Simulation summary

compound, space group, case, method, remark, isotropic hyperfine interaction with the ²⁹Si nucleus [MHz], ²⁹Si dipolar hyperfine coupling T (A∥ = a_iso + 2T) [MHz]
diamond cubic silicon, Fd3̄m, "substitutional Ni, charge -2, spin 1, about C3v symmetry, nucleus: Si with 4 Si at 2.33 to 2.36 Å, 3.75 Å from the atom with the most spin, mean of 3 alike", PBEsol on HSE06 geometries, the isotropic part lacks core polarization, -10.4, -1.45